DFT results

With r²SCAN, we obtain for ScCu4Zn8 in I4/mmm a ρλ product along the least favorable axis of 13.0 ×10⁻¹⁶ Ω m².